Simulation summary

Task: estimate the RPA@r²SCAN result for TiCo2AsP (P3m1) (periodic 1/1 multilayer).
Answer: formation energy from the elements -0.53 eV/atom

Q: What does PET-OMat-S (machine-learned potential) give for Rb2ZrI3Br3 (R3m) (periodic 1/1 multilayer)?
A: The formation energy from the elements is -1.56 eV/atom.